DFT results

1. SnGe3Si8 (space group P3m1, #156): GGA-PBE unit-cell edge length a 3.986 Å, unit cell dimension c 19.53 Å
2. ordered Ge0.5Si2.5N4 (space group Pm, #6): r2SCAN meta-GGA unit-cell edge length a 7.661 Å, lattice constant b 2.934 Å, unit cell dimension c 7.684 Å, angle between the a and c axes of the conventional cell 119.8 degrees
3. MoNbS2Se2 (space group P-6m2, #187): PBE+D3(BJ) unit-cell edge length a 3.278 Å, unit cell dimension c 12.36 Å
4. GaAlAsSb (space group Pmm2), Sn substituting for Ga, 1 in 8: r2SCAN meta-GGA unit-cell edge length a 4.181 Å, lattice constant b 4.265 Å, unit cell dimension c 5.935 Å, average of the 4 shortest interatomic distances from the doping site 2.748 Å, per-atom volume change ΔV/V0 2.021 %